Simulation summary

Compound; Space group; Method; Mean Bader effective charge Q_B of Ca [e]; Mean Bader effective charge Q_B of Y [e]; Mean Bader effective charge Q_B of Pt [e]; Mean Bader effective charge Q_B of Cu [e]
CaYPtCu; Amm2, orthorhombic; DFT-r2SCAN; 1.34; 1.64; -1.96; -1.03